DFT results

rev-vdW-DF2 predicts that H2O on CO/Mo(321) at a precoverage of 9.0 CO/nm² (1.11 nm² surface supercell) (remark: the layer rearranges into a higher form than its reference, and a lower one may exist; the layer has a lower arrangement that the search missed; the search may have missed a lower arrangement of the layer) has a total net Bader charge summed over the adsorbate atoms of 0.07 e and a largest harmonic frequency of the adsorbed species of 3409 cm^-1.

rev-vdW-DF2 predicts that CHC adsorbed on Ru/Si-terminated CsCl-type RuSi(110) precovered with 14.4 Si per nm² (0.97 nm² surface supercell) (remark: an adsorbed state may be short-lived) has a total net Bader charge summed over the adsorbate atoms of -3.11 e, a work function change upon adsorption, ΔΦ of -0.18 eV and a largest harmonic frequency of the adsorbed species of 2951 cm^-1.

rev-vdW-DF2 predicts that adsorbed SiH4 on Rh(111) with preadsorbed F at 11.9 atoms/nm² (1.01 nm² surface supercell) (remark: it may split as it lands) has a total net Bader charge summed over the adsorbate atoms of 0.38 e, a work function change upon adsorption, ΔΦ of -0.93 eV and a largest harmonic frequency of the adsorbed species of 2249 cm^-1.

rev-vdW-DF2 gives cyclo-CCH2CH2CHCHCHCH2CH_ads at the Ir(100) surface a total net Bader charge summed over the adsorbate atoms of -0.09 e, a work function change upon adsorption at one adsorbate per 1.19 nm² of -1.28 eV and a largest harmonic frequency of the adsorbed species of 2991 cm^-1.